Formula; Symmetry; System; Method; Remark; Result; experiment
Ba2YTaO6 (barium yttrium tantalate); #225; (110) surface, 6.0 Å thick film; GGA-PBE; -; ionization energy 5.00 eV; -
AlHf2VO8; #82; Va_{Hf} (q = 0) (site 1 of 2), simulation box of 24 atoms; r²SCAN; -; "net spin moment of the cell 4 μB; largest spin moment on one atom 0.661 μB"; -
Ga3AsSb2; #156; Sb_{As} (q = 0), simulation box of 24 atoms; GGA-PBE; doubtful; density of states within about 0.4 eV of the Fermi level 0.051 states/eV per atom; -
2H-silicon carbide; #186; with -0.75% equibiaxial strain applied parallel to (0001); HSE06@PBE; -; "theoretical widest gap near the Fermi level 3.090 eV; theoretical gap between filled and empty levels 3.090 eV"; unstrained SiC (2H, P63mc): band gap = 3.3 eV
face-centered cubic copper(111) surface; -; 4.2 Å thick film; RPBE; -; density of states within about 0.2 eV of the Fermi level 0.350 states/eV per atom; -
Mg4SiGe; P4/mmm; neutral Ge vacancy, 24-atom cell; PBEsol+D3(BJ); doubtful; "net spin moment of the cell 0.363 μB; largest spin moment on one atom 0.011 μB"; -
AgIn(11-20) surface; #156; 6.5 Å thick film; optB88-vdW; doubtful: it includes the strain energy of another functional's geometry; surface energy 0.57 J/m2; -
pyrite-type SiP2; Pa-3; -; MS2; -; density of states within about 0.4 eV of the Fermi level 0.081 states/eV per atom; -